HSE06 predicts that Sc on Si's site next to interstitial C in 4H-SiC [P63mc] (4H polytype, charge -2, spin 1/2, on the quasi-cubic site of Si, about Cs symmetry, nucleus: Si with 4 C at 1.86 to 1.89 Å, 4.41 Å from the atom with the most spin, mean of 2 alike) (remark: the isotropic part lacks core polarization) has an isotropic HFCC of ²⁹Si of -12.2 MHz and an A_dip(²⁹Si) (A∥ = A_iso + 2A_dip) of -1.50 MHz.
DD-PBE0 on HSE06 geometries gives the (Pt_Si–Ga_Si) defect complex in diamond cubic silicon (charge 0, spin 1/2, about Cs symmetry, nucleus: Si with 4 Si at 2.35 to 2.36 Å, 5.99 Å from the atom with the most spin, mean of 2 alike) (remark: the isotropic part lacks core polarization) an isotropic HFCC of ²⁹Si of -13.6 MHz and an A_dip(²⁹Si) (A∥ = A_iso + 2A_dip) of -2.41 MHz.